Compound	Space group	Case	Functional	Remark	Segregation energy at the site closest to the fault plane (negative = bound) [eV]
InP	F-43m	Si on P's site at the antiphase boundary on (110), after sliding sideways from the ideal structure, charge -1	DFT-r2SCAN	not checked against measurements; the reference site may not be converged	-0.540